compound & functional & result \\
\hline
smirnite (Bi$_2$O$_2$(TeO$_3$)) & HSE06 & least vertical distance from the electrons' band to the next, near its edge, in HSE06, up to 5 eV 0.61 eV; mean electron mass within the layers in HSE06 0.654 mₑ \\
delafossite copper gallium oxide & HSE06 & least vertical distance from the electrons' band to the next, near its edge, in HSE06, up to 5 eV 3.97 eV \\